DFT results

With r²SCAN, we obtain for Zn4Hg5S3Te6 (P1) a ΔH_mix relative to Hg3STe2 (P3m1) and Zn3STe2 (P3m1) of 11.45 meV atom⁻¹.